According to rVV10, monoclinic C<sub>5</sub>H<sub>5</sub>NO<sub>3</sub>S (P2<sub>1</sub>/c) (at 4 GPa) has a lowest optical phonon at the zone centre (negative if imaginary) of 34.37 cm⁻¹. At the GFN1-xTB (tight binding) level, monoclinic Pt<sub>7</sub>Ta (C2/m) shows a volume of 17 Å³ per atom. According to DFT (r2SCAN), Ta6Sn2As (P-62m) has a density of states within about 0.2 eV of the Fermi level of 0.775 states/eV per atom. According to MACE-MPA-0 (machine-learned potential), orthorhombic MgPbSe<sub>2</sub> (Pmc2<sub>1</sub>) (remark: without LO-TO splitting) has a highest zone-center phonon frequency of 263 cm⁻¹.